When Cd$_2$Mg$_2$Se$_3$Te in Pm is calculated with GW (G₀W₀@r2SCAN), the calculated E$_g$ (direct) is 2.313 eV. We ran hybrid DFT (HSE06) on Mg$_2$K$_2$PSb in P4mm and found that its calculated E$_g$ (direct) is 1.845 eV. We ran hybrid DFT (HSE06) on HgCdSeTe in R3m ((0001) in-plane biaxial strain of +3%, no out-of-plane cell relaxation) and found that its calculated E$_g$ (direct) is 0.182 eV, its strain-induced change in total energy is 17.43 meV/atom and its ⟨σ$_∥$⟩ (tension positive) is 2.693 GPa. We ran AM05 on Sr$_2$Ca$_2$Mg$_2$P$_2$BiSb in Cm and found that its calculated E$_g$ (direct) is 0.815 eV.